Simulation summary

## third intermediate in the aqueous cleavage of the Si-N bond of Si(NHSiH3)F2-NHSiH3 (a cluster model of silicon nitride) by F⁻ with NH4⁺, 3 further explicit waters, etchant at 1 mol/L, its parts already together, associative path; at this point: adduct
B3LYP-D4/C-PCM results
Si–N_LG distance (LG: leaving group): 2.008 angstrom
Si-O bond length (entering group): 1.893 angstrom
∠(new bond, bond to LG): 85 °

## an extra Ta atom in amorphous Pd80Si20, relaxed from the largest voids, mean over sites
RPBE on r2SCAN geometries results
remark: not checked against measurements; a learned potential made the glass
heat of solution relative to bulk Ta: -0.34 eV

## free-standing puckered SnS ML with Si at one Sn site
r2SCAN+rVV10 results
remark: the same atoms are lower as another defect; one charge is never the lowest in HSE06 (negative U); an unsure charge correction; such values missed their lab check
E(−1/−2) - E_VBM: 2.03 eV
E_CBM - E(−1/−2): -0.16 eV
charge-state transition energy E(-1/-2) on the absolute vacuum scale: -2.93 eV

## Cl on O's site in amorphous In-Ga-Zn oxide (In:Ga:Zn = 4:1:1), mean over sites
r²SCAN results
remark: a learned potential made the glass; not checked against measurements; the sites that gave a value needn't be typical
O vacancy filling energy relative to ½Cl₂ (q = +2 empty, q = +1 filled, E_F at the CBM, negative if exothermic): -1.18 eV

## [WOF₂(OH)₃]2− in water, octahedrally coordinated, doublet spin state
ωB97M-V/SMD//B3LYP-D4 with 12 explicit outer waters results
total IAO charge on the outer water molecules: -0.59 e

## tetragonal HfO₂:Sc,P (P42/nmc, 6.25% Sc and 6.25% P relative to all cations), 0 GPa, Hf₂₈Sc₂P₂O₆₄ quasirandom supercell, single configuration
r2SCAN+rVV10 results
remark: this method missed its lab check; the tetragonal cell is distorted, and is tetragonal only on average; the cell is held, and may deform if free; linear only in small fields
mean static dielectric constant at fixed strain: 39.1
smallest principal component of the clamped static dielectric tensor: 25.7
intermediate principal static dielectric constant at constant strain: 32.5
highest principal component of the static clamped-strain permittivity: 59.2

## stepped Ru(101̄5) with one Ru atom at a depth of 2.3 Å replaced by Ir
rev-vdW-DF2 results
remark: this method missed its lab check on pure metals
E_sub (Ir replacing Ru, solid Ir and Ru as references): -0.09 eV
E_seg (vs. equivalent site 3.9 Å deep, negative when this site is preferred): 0.12 eV

## anatase cell of 16 TiO₂ units with gadolinium replacing 1 of the titanium atoms and 1 H in the interstices, min-energy config. found, stress = 0, SG Pm
GGA-PBEsol results
remark: not checked against measurements; 4f levels left out
calculated electronic band gap: 2.18 eV

## non-passivated (112̄0) surface of 4H-SiC, C atom (bonded to 2 H, O and C) of intact adsorbed EtOH, surface concentration Γ = 0.93 nm⁻²
r2SCAN ΔSCF on r2SCAN+rVV10 geometries results
remark: at best metastable, as a reacted form is lower
initial-state contribution to the C 1s core-level shift relative to the substrate peak: 2.71 eV

## an antiparallel bilayer of GaSe-type AlS on PtS2 in AbC BaaB stacking, sites lettered from the bottom, anions in capitals, strained to a common lattice
optB86b-vdW results
remark: not checked against measurements
E_VBM − E_vac (top side): -6.072 eV
E_C − E_vac,top: -4.575 eV

## CH(ads) on Si-terminated t-WSi₂(112) (N precoverage = 12.1 nm⁻²), slab cell with a surface area of 1.24 nm²
RPBE//rev-vdW-DF2 results
remark: the same calculation in rev-vdW-DF2 missed its lab check on clean surfaces; the surface itself rearranges; the layer rearranges into a higher form than its reference, and a lower one may exist; the layer has a lower arrangement that the search missed; may include a further rebuilding of the surface
ΔE_f [CH₄(g)/H₂(g) reference]: 1.45 eV
adsorption energy difference from the bare surface (positive if weaker): 0.31 eV

## 2H-MoSe2 (P63/mmc) with Ru on 4.17% of the Mo sites (6.7×10²⁰ cm⁻³), bulk layered crystal, periodic array of neutral dopants, at the undoped r2SCAN+rVV10 lattice, site symmetry mm2, no spin-orbit coupling
LAK on r2SCAN+rVV10 geometries results
remark: not checked against measurements; another form is close in energy, and other methods may prefer it; other states lie between the host-like edges
calculated doping-induced band gap change between the host-like band edges: 0.073 eV

## Ti at the Σ9 (114)[11̄0] symmetric tilt grain boundary in fcc Rh, taking the place of rhodium atoms, 3.26 solute atoms per square nanometre
PBEsol + Landauer transport results
remark: the same calculation in r2SCAN missed its lab check on pure metals' clean boundaries; may not be converged
ΔRA relative to the clean boundary: 0.143 fΩ m²
resistance–area product (RA): 0.562 fΩ m²
average reflection probability R: 57.0 %
G/A (Landauer): 1.014 ×10¹⁵ S/m²

## wurtzite AlN with Fe on 4.17% of the cation sites, stress-free, one quasi-random Al46Fe2N48 cell, lowest unconstrained path found for polarization reversal in 48 formula units
HSE06 on r2SCAN+rVV10 geometries results
calculated electronic band gap (at the transition state): 3.56 eV

## Mg3CdTe4 [P-43m], interstitial C, an ordered alloy
DD-RSH-CAM results
remark: a lower state may be missing; spin-orbit coupling matters here, and is left out; this method missed its lab check
E(+3/+1) - E_VBM: 0.47 eV
E_CBM - E(+3/+1): 2.89 eV
E(+1/0) - E_VBM: 1.24 eV
donor ionization energy (+1/0): 2.12 eV
acceptor ionization energy (0/−1): 2.32 eV
E_CBM - E(0/−1): 1.03 eV

## SiO₂(101) (α-cristobalite, 4.9 single silanols/nm²), band of the O-H stretch of hydrogen-bonded OH bonded to Si (the lower in wavenumber of 2 such; one mode per cell) at the reacting site before the step Ta-O-H* + HfCl4 → Ta-O-HfCl3* + HCl (earlier: TaCl5 binds at O-H and loses Cl as HCl, then H2O replaces the grafted group's Cl with OH, releasing HCl (four times)), 1.6 nm² per periodic cell
r2SCAN+rVV10 results
average bond length for the stretching mode: 0.997 angstrom
bond-parallel Cartesian force constant k_∥ between the two bonded atoms: 34.1 eV/Å²
H-bond contact distance between H and O: 1.64 angstrom